Compound; Symmetry; System; Functional; Remark; Result
Zr₃Ti₃CN₂; P-31m; 2 + 2 superlattice; HSE; doubtful: a missing or small moment may come from starting with too little spin, or none; net magnetic moment 0.00 μB per atom
AgIn₃Sb₂Se₂; P-4m2; -; DFT-LDA; -; calculated band gap 0.00 eV
WNi₃; P4/mmm; -; r²SCAN; -; volume 11.8 Å³ per atom
LaTaFeSn2; Cmmm; 2 + 2 superlattice; r²SCAN; -; volume 23.4 Å³ per atom
CoGe2; I4/mcm; -; GGA-PBEsol; -; density of states within about 0.4 eV of the Fermi level 0.455 states/eV per atom
YLu; P-3m1; 2 + 2 superlattice; r²SCAN; -; volume 31.2 Å³ per atom
Ag₅Pd₅Sn₂; Pmma; 2 + 2 superlattice; r²SCAN; -; "density 10.71 g/cm³; mean distance to the nearest neighbour 2.782 Å; lattice constant a 11.80 Å; lattice constant b 4.144 Å; lattice constant c 8.300 Å; mean distance from Pd to its 12 nearest neighbours 2.859 Å"
Mg₂RuIrZn₂; Cm; 2 + 2 superlattice; PBEsol+DMFT; -; "largest lasting moment of a d shell in the paramagnet 0.335 μB; largest instantaneous moment of a d shell 1.388 μB; mass enhancement of the quasiparticles 1.344"
ZrTaV₄; Pmma; 2 + 2 superlattice; GGA-PBEsol; -; "density 8.634 g/cm³; mean distance to the nearest neighbour 2.623 Å; lattice constant a 5.020 Å; lattice constant b 5.078 Å; lattice constant c 7.181 Å; mean distance from Ta to its 16 nearest neighbours 2.975 Å"
PrSCl; P4/nmm; -; GGA-PBEsol; -; formation energy -2.12 eV per atom
SrCaGe₂O₆; Pmma; 2 + 2 superlattice; HSE; -; calculated band gap 2.42 eV
Ni8N; Fm-3m; -; HSE; doubtful: it includes the strain energy of another functional's geometry; formation energy 0.08 eV per atom
Al₂SbAs; P-6m2; 3 + 3 superlattice; r²SCAN; -; "density 5.021 g/cm³; mean distance to the nearest neighbour 2.708 Å; lattice constant a 3.849 Å; lattice constant c 19.38 Å; mean distance from As to its 6 nearest neighbours 2.661 Å; mean distance from Sb to its 6 nearest neighbours 2.840 Å"
Ca₂Pt₂Zn; Immm; -; r²SCAN; -; "lattice constant a 4.219 Å; lattice constant b 5.688 Å; lattice constant c 8.689 Å; density 8.531 g/cm³; mean distance to the nearest neighbour 2.749 Å; mean distance from Zn to its 4 nearest neighbours 2.573 Å"
HfNbSe2Te2; P3m1; -; r²SCAN+rVV10; -; "density 7.237 g/cm³; mean distance to the nearest neighbour 2.704 Å; lattice constant a 3.724 Å; lattice constant c 13.08 Å; mean distance from Se to its 3 nearest neighbours 2.635 Å"
VCoSiGe; P2₁/m; 2 + 2 superlattice; DFT-LDA; doubtful: it includes the strain energy of another functional's geometry; formation energy -0.38 eV per atom